Compound	Space group	Case	Functional	Remark	Result
Pd2AuBi	Fm-3m	Sb(Bi), substituted fraction x = 1/8	r2SCAN+SOC	-	substitution energy -0.64 eV
Ba2Sr3Pd	Immm	(100) surface, 11.0 Å slab	DFT-PBEsol	-	surface energy 0.51 J/m²
Li2CuAs	P-3m1	neutral Li vacancy (site 2 of 2), 32-atom cell	hybrid DFT (HSE06)	-	density of states within about 0.4 eV of the Fermi level 0.079 states/eV per atom
Pb8S3Se4Te	P4/mmm	-	DFT (r2SCAN)	-	lattice constant a 4.365 Å; lattice constant c 24.52 Å
Ba5SnGe2	Fmmm	Ca substituting for Ba (14-fold site), 1 in 20	HISS	-	density of states within about 0.4 eV of the Fermi level 0.215 states/eV per atom
CaB2N4H16	C2/m	neutral N interstitial, 69-atom cell, from the pure elements	HSE06+D3(BJ)	doubtful: it includes the strain energy of another functional's geometry	formation energy 0.85 eV
La4As2SbBi	P2/m	H(i)×, 32-atom supercell	DFT-PBEsol	doubtful: the average over energy may be far from the value at the Fermi level itself, and can even change the other way	density of states within about 0.4 eV of the Fermi level 0.362 states/eV per atom
ordered ZnSe0.125Te0.875	Pmm2	-	r2SCAN+D3(BJ)-ATM	-	formation energy -0.57 eV per atom
θ-Al2Cu	I4/mcm	Na(Al), 3.12% Na substitution	MS-PBEl	doubtful	density of states within about 0.4 eV of the Fermi level 0.353 states/eV per atom
ZrPt3Se5Te3	P3m1	neutral Se vacancy (site 3 of 5), 36-atom cell, from the pure elements	hybrid DFT (HSE06)	doubtful: it includes the strain energy of another functional's geometry	formation energy 1.81 eV
IrPtGe2	P21/m	(001) surface, 12.4 Å slab	r2SCAN+SOC	-	work function 4.57 eV
Y2Se3	C2/m	neutral Se vacancy (site 2 of 2), 30-atom cell, Se-rich	TM	doubtful: it includes the strain energy of another functional's geometry	formation energy 4.46 eV
RhPt2Zn	R-3m	(10-10) surface, 7.9 Å slab	HISS	doubtful	spin polarisation near the Fermi level -21.31 %
sodium cyanide	Pnma	-	v2-sregTM	-	mean electron effective mass 1.85 electron masses
BaAu3Si	I4mm	(100) surface, 7.0 Å film	DFT (r2SCAN)	-	surface energy 0.73 J/m²
MgY4In3	I4/mmm	(100) surface, 5.2 Å slab	hybrid DFT (HSE06)	doubtful: it includes the strain energy of another functional's geometry	surface energy 1.03 J/m²
LaRh6Sn4	P-6m2	-	HISS	-	density of states within about 0.4 eV of the Fermi level 0.286 states/eV per atom
ordered Sn0.2Ge0.6Si0.2	Cm	Al(Ge) (site 4 of 6), substituted fraction x = 1/18	DFT-PBEsol	doubtful	substitution energy 0.16 eV
Mg7Au	Fm-3m	neutral O interstitial, 64-atom cell	OFR2	doubtful	density of states within about 0.4 eV of the Fermi level 0.450 states/eV per atom
Mg6Pd2Cu	P-3m1	(11-20) surface, 6.9 Å slab	HSE12s	doubtful: it includes the strain energy of another functional's geometry	surface energy 0.88 J/m²
Zr4AlC2Sb	P-6m2	neutral Al-on-Sb antisite, 32-atom cell	r2SCAN+D3(BJ)-ATM+SOC	-	density of states within about 0.4 eV of the Fermi level 0.356 states/eV per atom
Ti3RhCo8	P2/m	-	r2SCAN+rVV10	doubtful	density of states within about 0.4 eV of the Fermi level 0.704 states/eV per atom; spin polarisation near the Fermi level -86.28 %; largest spin moment on one atom 1.559 μB
Ni2AuZn	P4/mmm	Hg(Zn), substituted fraction x = 1/8	PET-OMat-S (machine-learned potential)	-	substitution energy 1.16 eV
Sr4Hf3TiO12	P-1	F(O) (site 5 of 6), substituted fraction x = 1/24	DFT (r2SCAN)	doubtful	net spin moment of the cell 0.261 μB; largest spin moment on one atom 0.126 μB